hydroxylated α-Al2O3(0001) with 15.3 bridging OH/nm², reaction O-SiMe3* + AlMe3 → O-AlMe2* + SiMe4 (inhibitor's displacement; following O-H* + SiMe3(NMe2) → O-SiMe3* + HNMe2; the grafted Si is bonded to one O of the surface), periodic surface cell, 1.37 nm² by RPBE//r²SCAN+rVV10 (remark: not checked against measurements; other bonds change too) => energy of reaction between isolated reactants and isolated products -1.28 eV, ΔE_rxn from the separated reactants to the adsorbed products, prior to desorption -1.03 eV, ΔE_des of the gaseous product -0.25 eV